Computed values

When Hf on Al's site next to Zr on Al's site in wurtzite AlN [P63mc] (charge +1, spin 1/2, about C1 symmetry, nucleus: N with 2 Al at 1.85 to 1.87 Å, 1 Hf at 2.04 Å and 1 Zr at 2.08 Å, 2.08 Å from the atom with the most spin) is calculated with r2SCAN on HSE06 geometries, the ¹⁴N nuclear quadrupole coupling constant is 0.86 MHz and the ∫(ρ↑ − ρ↓) dV over the atom's Voronoi cell is 0.068 electrons.